Calculated properties

PBEsol+DMFT gives the point defect Mg_Mn in Fe2MnTi3 (P4/mmm, No. 123) (site fraction 1/4) a largest lasting magnetic moment of any d shell in the paramagnetic regime of 1.617 Bohr magnetons and a largest instantaneous d-shell moment m_inst of 2.518 Bohr magnetons.
PBEsol+DMFT gives Cu6MnO8 (I4/mmm, No. 139) a largest lasting magnetic moment of any d shell in the paramagnetic regime of 4.682 Bohr magnetons and a largest instantaneous d-shell moment m_inst of 4.718 Bohr magnetons.
PBEsol+DMFT predicts that the (100) face of Co2GaZn2 (P4/mbm, No. 127) (thickness t = 5.9 Å) has a largest lasting magnetic moment of any d shell in the paramagnetic regime of 0.950 Bohr magnetons, a largest instantaneous d-shell moment m_inst of 1.556 Bohr magnetons and a QP mass enhancement of 2.359.
PBEsol+DMFT gives FeNi4Zn3 (P4/mmm, No. 123) a largest lasting magnetic moment of any d shell in the paramagnetic regime of 2.303 Bohr magnetons and a largest instantaneous d-shell moment m_inst of 2.623 Bohr magnetons.